Simulation summary

compound; case; functional; remark; result
In-Zn-O in the amorphous phase (In:Zn at. ratio 1:3); "O atom (neighbours In at 2.16 Å (which has 5 O), In at 2.21 Å (5 O), In at 2.32 Å (5 O), Zn at 2.48 Å (5 O); 1.65 Å from the defect) at an O vacancy (charge +2; the missing O was bonded to 3 In and 1 Zn; nearest metals In at 2.0 Å, Zn at 2.3 Å, In at 2.4 Å, In at 2.7 Å and In at 3.5 Å), 1 eV broadening, energy scale calibrated to ZnO's measured peak"; r²SCAN with half a core hole; "not checked against measurements; a learned potential made the glass; includes a lasting rearrangement of the glass"; "O K-edge absorption cross section at the 1st of 3 peaks 1.13 Mb; maximum cross-section σ_max of O K-edge absorption peak 2 of 3 0.91 Mb; O K-edge absorption cross section at the 3rd of 3 peaks 0.94 Mb"
amorphous InGaZnO4 generated with a cooling rate of 270 K/ps; O atom (neighbours Ga at 1.81 Å (which has 4 O), Zn at 1.95 Å (5 O), In at 2.14 Å (5 O)), defect-free, quenched sample 6, 1 eV broadening, energy scale calibrated to ZnO's measured peak; r²SCAN with a full core hole; "not checked against measurements; a learned potential made the glass"; "O K-edge absorption cross section at the 1st of 2 peaks 0.79 Mb; maximum cross-section σ_max of O K-edge absorption peak 2 of 2 0.82 Mb"
amorphous phase of In-Ga-Zn-O with 2:2:1 cation stoichiometry; "O atom (of a hydroxyl; neighbours Zn at 2.02 Å (which has 4 O), Ga at 2.03 Å (5 O), In at 2.30 Å (6 O); H at 0.971 Å; 0.97 Å from the defect) at interstitial H (charge +1; as a hydroxyl; nearest metals Ga at 2.4 Å, In at 2.5 Å, Ga at 2.5 Å, Zn at 2.6 Å and Ga at 2.9 Å), 1 eV broadening, energy scale calibrated to ZnO's measured peak"; LAK with a full core hole on r²SCAN geometries; "not checked against measurements; a learned potential made the glass"; "O K-edge absorption cross section at the 1st of 4 peaks 1.70 Mb; maximum cross-section σ_max of O K-edge absorption peak 2 of 4 0.66 Mb; O K-edge absorption cross section at the 3rd of 4 peaks 0.44 Mb; O K-edge NEXAFS peak height (absolute cross section, 4th of 4 peaks) 0.44 Mb"
amorphous phase of In-Ga-Zn-O with 3:1:1 cation stoichiometry; "O atom (of a hydroxyl; neighbours Zn at 2.02 Å (which has 4 O), In at 2.19 Å (6 O), In at 2.35 Å (6 O); H at 0.990 Å; 0.99 Å from the defect) at interstitial H (charge +1; as a hydroxyl; nearest metals Zn at 2.3 Å, In at 2.6 Å, In at 2.6 Å, In at 2.6 Å and In at 3.0 Å), 1 eV broadening, energy scale calibrated to ZnO's measured peak"; LAK with a full core hole on r²SCAN geometries; "not checked against measurements; a learned potential made the glass; the structure isn't a minimum in HSE06; includes a lasting rearrangement of the glass"; X-ray absorption cross section at the single peak of the oxygen K edge 1.30 Mb
Ga-Zn-O in the amorphous phase (Ga:Zn at. ratio 1:5); O atom (neighbours Zn at 1.95 Å (which has 4 O), Zn at 1.97 Å (4 O), Zn at 2.00 Å (4 O), Zn at 2.14 Å (4 O)), defect-free, quenched sample 5, 1 eV broadening, energy scale calibrated to ZnO's measured peak; LAK with a full core hole on r²SCAN geometries; "not checked against measurements; a learned potential made the glass"; "O K-edge absorption cross section at the 1st of 4 peaks 0.94 Mb; maximum cross-section σ_max of O K-edge absorption peak 2 of 4 0.83 Mb; O K-edge absorption cross section at the 3rd of 4 peaks 0.57 Mb; O K-edge NEXAFS peak height (absolute cross section, 4th of 4 peaks) 0.54 Mb"
amorphous phase of In-Ga-Zn-O with 4:1:1 cation stoichiometry; "O atom (neighbours In at 2.14 Å (which has 5 O), In at 2.20 Å (6 O), In at 2.26 Å (6 O), In at 2.27 Å (5 O); 3.6 Å from the defect) at an O vacancy (charge +2; the missing O was bonded to 3 In; nearest metals In at 2.3 Å, In at 2.4 Å, In at 2.8 Å, In at 3.6 Å and In at 3.6 Å), 1 eV broadening, energy scale calibrated to ZnO's measured peak"; LAK with a full core hole on r²SCAN geometries; "not checked against measurements; a learned potential made the glass; includes a lasting rearrangement of the glass"; "O K-edge absorption cross section at the 1st of 2 peaks 0.87 Mb; maximum cross-section σ_max of O K-edge absorption peak 2 of 2 0.81 Mb"
amorphous phase of In-Ga-Zn-O with 1:3:2 cation stoichiometry; O atom (neighbours Ga at 1.88 Å (which has 5 O), Ga at 1.92 Å (5 O), Ga at 1.93 Å (5 O), In at 2.39 Å (6 O)), defect-free, quenched sample 8, 1 eV broadening, energy scale calibrated to ZnO's measured peak; r²SCAN with half a core hole; "not checked against measurements; a learned potential made the glass"; "O K-edge absorption cross section at the 1st of 3 peaks 1.17 Mb; maximum cross-section σ_max of O K-edge absorption peak 2 of 3 0.71 Mb; O K-edge absorption cross section at the 3rd of 3 peaks 1.09 Mb"
In-Zn-O in the amorphous phase (In:Zn at. ratio 2:1); "O atom (neighbours In at 2.07 Å (which has 5 O), In at 2.13 Å (5 O), In at 2.17 Å (5 O), In at 2.42 Å (6 O); 3.99 Å from the defect) at an O vacancy (charge +2; the missing O was bonded to 2 In and 1 Zn; nearest metals Zn at 1.5 Å, In at 2.1 Å, Zn at 2.7 Å, In at 2.9 Å and Zn at 3.1 Å), 1 eV broadening, energy scale calibrated to ZnO's measured peak"; r²SCAN with half a core hole; "not checked against measurements; a learned potential made the glass"; "O K-edge absorption cross section at the 1st of 2 peaks 0.86 Mb; maximum cross-section σ_max of O K-edge absorption peak 2 of 2 1.10 Mb"